DFT results

According to r2SCAN with half a core hole, an O atom (neighbours Zn at 1.94 Å (which has 4 O), Zn at 1.96 Å (3 O), Zn at 2.16 Å (5 O), In at 2.27 Å (6 O); 2.52 Å from the defect) at an O vacancy (charge +2; the missing O was bonded to 1 In and 3 Zn; nearest metals Zn at 2.1 Å, In at 2.2 Å, Zn at 2.3 Å, Zn at 2.4 Å and In at 3.4 Å) in amorphous In-Zn oxide (In:Zn = 1:3) (remark: such values missed their lab check; a learned potential made the glass; includes a lasting rearrangement of the glass) has an O K-edge XANES onset shift (same atom, with defect minus without) of -0.02 eV and an O K-edge NEXAFS centroid shift referenced to the same atom without the defect of -0.26 eV.
According to r²SCAN, Y,Sc-codoped polar orthorhombic (Pca2_1) HfO2 with Y on 6.25% and Sc on 6.25% of the cation sites and compensating vacancies on 3.12% of the O sites (stress-free, one SQS (Hf28Y2Sc2O62), homogeneous switching, polar layers become spacers and spacers become polar) (remark: the same calculation in r2SCAN+rVV10 missed its lab check; real films switch at far lower fields) has an Ec (intrinsic, max. path slope, forward) of 10.2 MV/cm and an Ec,int from the path's maximum slope, backward direction of 8.4 MV/cm.
At the rev-vdW-DF2 level, the reaction cyclo[C(CHCH3)CCHCHCH]* → cyclo[C(CCH3)CCHCHCH]* + H* on Si-terminated NiSi2(111) shows a C-H bond length in the transition state (breaking bond) of 1.76 Å, a magnitude of the TS imaginary frequency with the slab atoms held fixed of 997 cm-1, a transition-state net Bader charge of the adsorbate of -2.04 e and a ΔZPE‡ (forward) of -0.20 eV.
According to PBEsol in Quantum ESPRESSO on r2SCAN+rVV10 geometries, a short-circuited Ru(0001)/wurtzite GaN(0001)/Ru(0001) capacitor (8 cation planes thick, hcp Ru strained to fit the film, abrupt single-domain model) (remark: the same calculation in HSE06 missed its lab check; in GaN, electron barriers came out too high and hole barriers too low) has an n-type SBH (polarization away from the interface) of 0.72 eV, an electron barrier height for polarization directed toward the interface of 1.25 eV, a p-type Schottky barrier with polarisation pointing away from the interface of 1.19 eV and a hole barrier height for polarization directed toward the interface of 0.66 eV.
At the GGA-PBEsol level, the Sr2TiO4 member of the Ruddlesden-Popper homologous series ((001) film clamped to the lattice of SrMoO3, space group Fmm2) (remark: not checked against measurements; its symmetry isn't settled) shows a frequency of the lowest optical mode at Γ in the 28-atom cell without LO-TO splitting of 25 cm-1 and a max. optical phonon freq. at Γ (28-atom cell, no NAC) of 761 cm-1.
At the optB88-vdW//rev-vdW-DF2 level, Zn(C2H5)_ads on copper (111) (remark: the same calculation in rev-vdW-DF2 missed its lab check) shows a formation energy E_f with respect to solid zinc and gaseous CH4 and H2 of 0.98 eV.
At the LAK + Landauer transport level, Cl substituting for Co at the Σ3 (112)[1-10] symmetric tilt grain boundary in fluorite CoSi2 (number of solute atoms per unit GB area = 0.96 nm⁻²) (remark: the same calculation in r2SCAN missed its lab check on pure metals' clean boundaries; may not be converged) shows a RA_doped − RA_clean of 0.33 fΩ m², a RA of 2.13 fΩ m², a mean electron reflection probability of 63.2 % and a conductance per area from the Landauer formula of 0.2965 ×10¹⁵ S/m².
According to rev-vdW-DF2, CH2CCH2_ads on platinum (111) (remark: this method missed its lab check on binding energies) has a ΔG_ads (harmonic approximation, 200 °C, 10 Pa) of -1.04 eV, a ΔG_ads (harmonic approximation, 300 °C, 10 Pa) of -0.76 eV and a ΔG_ads (harmonic approximation, 400 °C, 10 Pa) of -0.49 eV.